First-principles data

formula  symmetry  system  theory  remark  substitution energy [eV]
monoclinic AlLaCa₂N  P2/m, monoclinic  Zn substitutional on Al, 1-in-6 replacement  DFT (PBEsol)  -  0.34
monoclinic GaNi₂La₂  C2/c, monoclinic  Cd substitutional on Ga, 1-in-6 replacement  DFT (PBEsol)  -  0.86
orthorhombic Pt₂Nb  Immm, orthorhombic  Sb substitutional on Pt, 1-in-18 replacement  DFT (PBEsol)  doubtful  1.29
hexagonal SnIrZr  P6̄2c, hexagonal  Al substitutional on Sn, 1-in-12 replacement  DFT (PBEsol)  -  -0.38
cubic GaCoMo  F4̄3m, cubic  Ni substitutional on Co, 1-in-8 replacement  DFT-LDA  doubtful  0.61
Sc5Ge3  P63/mcm  V substituting for Ge, 1 in 12  DFT (PBEsol)  -  3.93
trigonal Ge₂BiInTe₅  P3m1, trigonal  Pb substitutional on In, 1-in-4 replacement  DFT (r2SCAN)  doubtful: it includes the strain energy of another functional's geometry  -0.03
tetragonal In₄Ag₂Sc  P4/mmm, tetragonal  Cd substitutional on In, 1-in-16 replacement  PET-MAD-S 1.6 (machine-learned potential)  -  0.06
monoclinic CuSc₄Te  P2₁/m, monoclinic  I substitutional on Te, 1-in-4 replacement  DFT-LDA  doubtful: it includes the strain energy of another functional's geometry  0.86
In3Ga3Al2Sb8  Cm  Ge substituting for Ga (site 1 of 3), 1 in 9  PET-OMAD-S+D3(BJ) (machine-learned potential)  -  0.61
monoclinic ordered Hf₀.₅Zr₀.₅TaSe₄  Cm, monoclinic  W substitutional on Ta (site 2 of 2), 1-in-4 replacement  rVV10  -  1.54
Sn2GeSi2  C2/m  In substituting for Ge, 1 in 6  SOGGA11  doubtful: it includes the strain energy of another functional's geometry  0.80
NaAg2PS4  I-42m  As substituting for P, 1 in 4  DFT (PBEsol)  -  1.02
hexagonal titanium(II) sulfide (TiS)  P6̄m2, hexagonal  Re substitutional on Ti, 1-in-18 replacement  r²SCAN+SOC  -  4.05
orthorhombic WBa₂O₅  Pnma, orthorhombic  Ce substitutional on Ba (site 1 of 2), 1-in-8 replacement  DFT (PBEsol)  -  0.57
molybdenum(IV) telluride (MoTe₂)  -  Nb substitutional on Mo in a sheet, 1-in-12 replacement  DFT (r2SCAN)  doubtful  -0.57
orthorhombic In₄CuIr  Fmmm, orthorhombic  Ag substitutional on Cu, 1-in-4 replacement  DFT (r2SCAN)  doubtful: it includes the strain energy of another functional's geometry  0.01
cubic Zn₃BaP₃  Pm3̄n, cubic  Mg substitutional on Zn, 1-in-12 replacement  DFT (PBEsol)  -  -0.26
tetragonal Al₂GaCr  I4/mmm, tetragonal  W substitutional on Cr, 1-in-8 replacement  DFT (r2SCAN)  -  0.36
monoclinic Sn₂Pb₃S₄Se  C2, monoclinic  Ge substitutional on Pb (site 3 of 3), 1-in-15 replacement  PET-MAD-S 1.6 (machine-learned potential)  -  0.87
ScCu4Sn  F-43m  Li substituting for Cu, 1 in 16  DFT (PBEsol)  -  -0.07
cubic ZnAuLaCa  F4̄3m, cubic  Ni substitutional on Au, 1-in-8 replacement  hybrid DFT (HSE06)  -  1.61
rhombohedral ordered InSe₀.₇₅S₀.₂₅  R3m, rhombohedral  Sn substitutional on In (site 1 of 4), 1-in-16 replacement  PET-OMat-S+D3(BJ) (machine-learned potential)  -  0.66
monoclinic ScYN₂  C2, monoclinic  P substitutional on N (site 1 of 3), 1-in-24 replacement  DFT (r2SCAN)  -  2.53
orthorhombic PtIr₃Ca₂Si₄  C222, orthorhombic  Al substitutional on Si (site 2 of 3), 1-in-12 replacement  SCAN+rVV10  doubtful: it includes the strain energy of another functional's geometry  -0.09
Sc2MnS4  C2/m  Au substituting for Mn, 1 in 4  hybrid DFT (HSE06)  -  3.53
rhombohedral MoTaS₄  R3m, rhombohedral  Sb substitutional on Ta, 1-in-4 replacement  rVV10  -  4.68
La4Ti3O12  R-3  Ba substituting for La (6-fold site), 1 in 12  DFT (r2SCAN)  -  4.31
orthorhombic AgAu₂Sr₅  Fmmm, orthorhombic  In substitutional on Au, 1-in-8 replacement  optB86b-vdW  doubtful: it includes the strain energy of another functional's geometry  1.12
tetragonal RaFAt  P4/nmm, tetragonal  Cl substitutional on F, 1-in-8 replacement  DFT (r2SCAN)  -  2.42
orthorhombic Al₂SiO₅  Pnnm, orthorhombic  Cd substitutional on Al (5-fold site), 1-in-8 replacement  hybrid DFT (HSE06)  doubtful: two programs disagree under PBEsol  8.59
Ni5Al2Ge  C2/m  Si substituting for Ge, 1 in 4  DFT (r2SCAN)  -  -0.61